First-principles data

SnMoSe4 (space group P-6m2) (+1.5% isotropic strain within the (0001) plane) was studied in r2SCAN, where its calculated energy gap equals 0.00 eV.
Within PBE, Al5InGa2Sb2As6 (space group Pm) (uniaxial ε_[010] = +2%, ε⊥ = 0) is found to have a calculated energy gap of 0.60 eV.
Within HSE06@PBE, CsAuTe (space group Pmma) (-1.2% isotropic strain within the (001) plane) is found to have a calculated energy gap of 1.60 eV.
Within PBEsol, Rb3RuF6 (space group I4/mmm) (remark: doubtful: the gap is so narrow that the bands may be crossed or inverted) is found to have a calculated energy gap of 0.10 eV.
Within r2SCAN, ThAl2C (space group R-3m) is found to have a calculated energy gap of 0.00 eV.
CuGaAsCl (space group I212121) was studied in PBE+D3(BJ), where its calculated energy gap equals 0.35 eV.
Within PBEsol+D3(BJ), Al5InN6 (space group P31m) (-1.5% biaxial strain in the (0001) plane) is found to have a calculated energy gap of 3.16 eV.
Within GW (G0W0@PBE), TlBr (space group F-43m) (lattice parameters set to TlCl values) is found to have a calculated energy gap of 4.34 eV. In experiments on unstrained TlBr (Pm-3m), the band gap is 2.7 eV.
beta-Y2Si2O7 (+1.6% isotropic strain within the (100) plane) was studied in HSE06@PBE, where its calculated energy gap equals 6.52 eV.
Within LDA, InGaAlP3 (space group P3m1) is found to have a calculated energy gap of 1.02 eV.
Within HSE06@PBE, RbSrLaTeO6 (space group F-43m) (+1.6% biaxial strain in the (111) plane) (remark: doubtful: the cells may differ in a second way, such as a distortion that only some of them made, so their differences needn't come from the stated change) is found to have a calculated energy gap of 4.75 eV.
NaBiZr2O6 (space group R3) (+1% isotropic strain within the (10-10) plane) was studied in HSE06@PBE, where its calculated energy gap equals 4.62 eV.
Co3Pd2Ge2Si3 (space group Cmmm) was studied in r2SCAN, where its calculated energy gap equals 0.00 eV.
Within PBEsol, LiIn5Se8 (space group F-43m) is found to have a calculated energy gap of 0.00 eV.
Within HSE06@PBE, K2AgGaCl6 (space group Fm-3m) (-1.5% biaxial strain in the (111) plane) is found to have a calculated energy gap of 2.04 eV.
Within PBE0, Y2GaAlN4 (space group P2/m) (on the lattice of Y2ScAlN4) is found to have a calculated energy gap of 2.97 eV.